GeSi3C3Sn (Cm) | r²SCAN | near-Fermi-level density of states (DOS, window half-width ≈ 0.4 eV): 0.072 states/eV per atom
TiPt3SSe7 (Pm) | GGA-PBE | near-Fermi-level density of states (DOS, window half-width ≈ 0.4 eV): 0.171 states/eV per atom
Hf₄Ti₄C₅ (C2/m, no. 12) | revTPSS | near-Fermi-level density of states (DOS, window half-width ≈ 0.4 eV): 0.460 states/eV per atom
molybdenum phosphide (P6₃/mmc, no. 194), point defect S_P, x_S = 6.25% | GGA-PBEsol | near-Fermi-level density of states (DOS, window half-width ≈ 0.4 eV): 0.422 states/eV per atom
CaCuO₂ (P4/mmm, no. 123), point defect Va_O⁰, 32-atom host supercell | GGA-PBE | near-Fermi-level density of states (DOS, window half-width ≈ 0.4 eV): 0.170 states/eV per atom
Nb₂W₂S₅Se₃ (Pm, no. 6) | GGA-PBE (remark: doubtful: the average over energy may be far from the value at the Fermi level itself, and can even change the other way) | near-Fermi-level density of states (DOS, window half-width ≈ 0.4 eV): 0.361 states/eV per atom
ZrTa4C5 (I4/m), N substituting for C (next to 4 Ta and 2 Zr), 1 in 15 | GGA-PBEsol | near-Fermi-level density of states (DOS, window half-width ≈ 0.4 eV): 0.293 states/eV per atom
PtTe (R-3m, no. 166) | rev-vdW-DF2 | near-Fermi-level density of states (DOS, window half-width ≈ 0.4 eV): 0.508 states/eV per atom